Task: estimate the DFT-r2SCAN result for tetragonal VMoN$_{2}$ [P4/mmm] (at a pressure of 20 GPa) (remark: doubtful).
Answer: near-Fermi-level density of states (DOS, window half-width ≈ 0.2 eV) 0.657 states/eV per atom

Task: estimate the DFT (LDA) result for orthorhombic AsTaTe$_{4}$ [Cmmm].
Answer: near-Fermi-level density of states (DOS, window half-width ≈ 0.2 eV) 0.416 states/eV per atom